{"formula": "Gd3ZrO", "sg": "P-4m2", "xc": "r²SCAN+SOC", "calculated band gap [eV]": 0.0}
{"formula": "AgAu2TeSe3I", "sg": "Cm", "case": "+3% uniaxial strain along [001], other dimensions held", "xc": "DFT-HSE06", "calculated band gap [eV]": 1.4}
{"formula": "Ba2LaRuO6", "sg": "P-1", "xc": "PBEsol+SOC", "remark": "not the ground state; doubtful: the gap is so narrow that the bands may be crossed or inverted", "calculated band gap [eV]": 0.1}
{"formula": "α-CdP2", "case": "-1.5% uniaxial strain along [010]", "xc": "DFT-r2SCAN", "calculated band gap [eV]": 1.6, "observed": "unstrained CdP2 (phase not stated): band gap 1.93 eV (approximate)"}